Task: estimate the WC result for copper monofluoride in No. 194.
Answer: mean magnitude of the group velocity on the Fermi surface 1.522 10⁵ m/s

Task: estimate the DFT (r2SCAN) result for FeCoPdNi in Pmmm (-3% biaxial strain in the (100) plane) (remark: doubtful).
Answer: mean magnitude of the group velocity on the Fermi surface 4.981 10⁵ m/s

Q: What does revTPSS give for L11 CuNi?
A: The mean magnitude of the group velocity on the Fermi surface is 3.665 10⁵ m/s.

Task: estimate the DFT-PBEsol result for HfSiC2 in No. 25 (remark: doubtful).
Answer: mean magnitude of the group velocity on the Fermi surface 5.821 10⁵ m/s